DFT (PBEsol) gives NaSrAu4 (space group P6/mmm) a net magnetic moment μ of 0.00 μB/atom.
r2SCAN+rVV10 predicts that CaNiSi2 (space group Cmcm) has a net magnetic moment μ of 0.00 μB/atom.